Calculated properties

cubic Mo (molybdenum) [Im-3m], vacancy-trapped carbon, C coordinated by 5 Mo
functional: r2SCAN
Bader charge of C: -1.30 e
Bader volume of C: 10.7 Å³

(0001) surface of α-quartz (SiO2) with 9.7 geminal silanol groups per nm², C atom (bonded to 3 H and C; one of 2 alike) of intact adsorbed AlMe2(OiPr), adsorbed at an areal density of 0.70/nm²
functional: r²SCAN on r²SCAN+rVV10 geometries
Bader charge of C (ground state): 0.00 e
Bader charge of C (with the core hole, counting its charge): -1.11 e
adsorbate's gain of Bader electrons with the core hole (which overstates the charge transfer): 0.06
range of the initial-state C 1s shifts over the like atoms (highest less lowest): 0.13 eV

HfO2(-111) (monoclinic, hydroxylated, 2.3 terminal OH nm⁻² + 2.3 bridging OH nm⁻²), C atom (bonded to 2 H, N and C; one of 3 alike) of intact adsorbed NEt3, adsorbed at an areal density of 0.76/nm²
functional: r²SCAN on r²SCAN+rVV10 geometries
Bader charge of C (ground state): 0.28 e
Bader charge of C (with the core hole, counting its charge): -0.78 e
adsorbate's gain of Bader electrons with the core hole (which overstates the charge transfer): 0.12
range of the initial-state C 1s shifts over the like atoms (highest less lowest): 0.21 eV

Ru(0001) (clean surface), C atom (in C9H9O3Ru; bonded to 2 H, C and Ru, and to Ru of the surface) of the adsorbed product of the step Ru(dmbd)(CO)3 → C9H9O3Ru* + H* (Ru(dmbd)(CO)3 dissociates at a C-H bond of one of the diene's methyls; dmbd = 2,3-dimethylbutadiene), adsorbed at an areal density of 0.99/nm²
functional: r²SCAN on r²SCAN+rVV10 geometries
remark: the product may have lower forms
Bader charge of C (ground state): -0.31 e
Bader charge of C (with the core hole, counting its charge): -1.24 e
adsorbate's gain of Bader electrons with the core hole (which overstates the charge transfer): 0.69